interstitial H near the interface of amorphous ZrO2 on amorphous SiO2, 4.6 Å into the amorphous ZrO2 from interface 1, bonded to 1 O at charge +1, bonded to 3 Zr at charge -1
functional: HSE
remark: one site in one model; one charge is only metastable; the glass itself may hold the carrier; the H stays a proton, with its electrons on the stack's own atoms; this method missed its lab check
(+1/0) charge transition level above the a-ZrO2 VBM: 5.31 eV
depth of the (+1/0) defect level below the conduction band edge of amorphous ZrO2: -0.25 eV
(+1/0) charge transition level above the a-SiO2 VBM: 6.01 eV
depth of the (+1/0) defect level below the conduction band edge of amorphous SiO2: 1.46 eV

an O vacancy near the interface of amorphous ZrO2 on amorphous Al2O3, 4.2 Å into the amorphous Al2O3 from interface 2, at a site bonded to 3 Al
functional: r²SCAN
remark: one site in one model; a metastable level in HSE06; the same calculation in HSE06 missed its lab check
(+1/0) charge transition level above the a-ZrO2 VBM: 2.71 eV